Crystal	Symmetry	Case	Functional	Remark	Result	measured
NbFePb<sub>2</sub>O<sub>6</sub>	Pmm2	ferromagnetic configuration	B3LYP	doubtful: the run may have ended in a false, metastable or unconverged electronic or spin state	largest spin moment on one atom 3.821 μB	PbFe0.5Nb0.5O3 (alloy, rhombohedral perovskite, R3): ordered moment 0.8 μB (polycrystal, for Fe, 77 K, neutron diffraction)
hcp iridium	P6<sub>3</sub>/mmc	(0001) biaxial strain, ε<sub>∥</sub> = -3%, ε<sub>⊥</sub> = 0	GFN1-xTB (tight binding)	without LO-TO splitting	top optical phonon 130 cm-1	-
HfSi<sub>5</sub>N<sub>8</sub>	Pm	-	vdW-DF-cx	-	hole mass (harmonic mean over directions) 1.184 m_e	-
rhenium ditelluride (ReTe<sub>2</sub>)	P-3m1	-	rev-vdW-DF2	-	density 9.654 g/cm³; mean distance to the nearest neighbour 2.712 Å; lattice constant a 3.769 Å; lattice constant c 6.171 Å; shortest distance from Re to another atom 2.712 Å	ReTe2 (orthorhombic, Pbca): density 9.712 g/cm³ (X-ray density)
InAu<sub>2</sub>	P6<sub>3</sub>/mmc	pressurized to 10 GPa	PBE+D3(BJ)	-	theoretical band gap 0.00 eV	-
InSn	Imma	-	MACE-MPA-0 (machine-learned potential)	-	energy relative to the C2/m order -0.004 meV/atom	-
GaAl2PAs2	P3m1	at 1 GPa	GW (G0W0 from PBE)	-	theoretical smallest direct gap 2.123 eV	-
MoMn<sub>2</sub>	P6<sub>3</sub>/mmc	-	RPBE	doubtful: it includes the strain energy of another functional's geometry	energy of formation -0.05 eV/atom	-
HgPb<sub>2</sub>S<sub>3</sub>	P3m1	-	PBEsol	-	volume 30.7 Å³/atom	-
ScAgCs<sub>2</sub>Cl<sub>6</sub>	P4/mmm	+0.75% isotropic strain within the (001) plane	PBEsol	-	lattice constant a 5.140 Å; density 3.660 g/cm³; mean distance to the nearest neighbour 2.698 Å; shortest distance from Sc to its first shell of neighbours 2.397 Å; longest distance from Sc to its first shell of neighbours 2.570 Å; strain normal to the (001) plane -0.560 %	-
Pt<sub>3</sub>V<sub>2</sub>SSe<sub>9</sub>	P3m1	-	optB88-vdW	-	density of states within about 0.4 eV of the Fermi level 0.480 states/eV per atom; spin polarisation near the Fermi level 65.69 %; largest spin moment on one atom 1.566 μB	-
MgSnSSe	R3m	-	revPBE	-	volume 23.7 Å³/atom	-
NbBiBa<sub>2</sub>O<sub>6</sub>	Amm2	-	PBE	-	lattice constant a 8.348 Å; lattice constant b 6.409 Å; lattice constant c 6.572 Å; density 6.352 g/cm³; mean distance to the nearest neighbour 2.163 Å	-
ScGaO<sub>3</sub>	C2/m	-	PBEsol	-	density 4.936 g/cm³; mean distance to the nearest neighbour 1.951 Å; lattice constant a 11.05 Å; lattice constant b 3.068 Å; lattice constant c 6.688 Å; β of the conventional cell 105.1 °	-
PF5	P63/mmc	-	HSE06@PBE	-	theoretical band gap 10.09 eV	-
yttrium orthoniobate (YNbO<sub>4</sub>)	Cmmm	-	PBEsol	-	mean electron mass 0.84 m_e	-
NaKTaNbO6	R3	-	LDA+U	doubtful	hole mass (harmonic mean over directions) 1.879 m_e	-
AgRbI<sub>2</sub>	P-3m1	-	PBEsol	-	density 5.237 g/cm³; mean distance to the nearest neighbour 3.176 Å; lattice constant a 4.523 Å; lattice constant c 8.003 Å; mean distance from the I site to its 3 nearest neighbours 3.044 Å	-
L10 FeNi	P4/mmm	under uniaxial strain of +0.5% in the [100] direction	PBEsol	-	net moment 1.58 μB/atom	unstrained Fe0.5Ni0.5 (alloy, Fm-3m): saturation moment per atom 1.56 μB (single crystal, 300 K, disordered, volume magnetization)
Sb	Pm-3m	-	PBE	-	Poisson's ratio (Hill average) 0.322; longitudinal speed of sound in a polycrystal 3.592 km/s; transverse speed of sound in a polycrystal 1.841 km/s; elastic Debye temperature 197.4 K	Sb (rhombohedral, R-3m): Poisson's ratio 0.33 (polycrystal, derived from measured elastic moduli), Debye temperature 210 K (calorimetric); Sb (α-As type, R-3m): longitudinal speed of sound 3140 m/s, transverse speed of sound 1800 m/s
TaAsCl	R3m	-	PBEsol	doubtful: it includes the strain energy of another functional's geometry	energy of formation -0.62 eV/atom	-
HfTaC2	R-3m	-	PBEsol	-	density of states within about 0.2 eV of the Fermi level 0.280 states/eV per atom; mean Fermi velocity 7.496 10⁵ m/s	-
Ag<sub>4</sub>CaSb<sub>2</sub>	R-3m	-	PBE	-	volume 22.7 Å³/atom	-
AgScSe<sub>2</sub>	R3m	-	PBEsol	-	energy of formation -1.08 eV/atom	-